BaNdGaO4 in P2_12_12_1 (600 K) was studied in DFT-r2SCAN, where its median free path (heat carriers) equals 16 nm, its median speed (heat carriers) equals 2.5 km/s and its median lifetime (heat carriers) equals 5.1 ps.

Sr2InRh3O8 in R3m (300 K) was studied in DFT-r2SCAN, where its median free path (heat carriers) equals 6.8 nm, its median speed (heat carriers) equals 2.8 km/s and its median lifetime (heat carriers) equals 2.5 ps.

Sr2V2O7 in P-1 (600 K) was studied in DFT-r2SCAN, where its median free path (heat carriers) equals 5.2 nm, its median speed (heat carriers) equals 2.6 km/s and its median lifetime (heat carriers) equals 1.8 ps.

Within DFT-r2SCAN, YAlO3 in Cmcm (300 K) is found to have a median free path (heat carriers) of 3.0 nm, a median speed (heat carriers) of 3.3 km/s and a median lifetime (heat carriers) of 0.91 ps.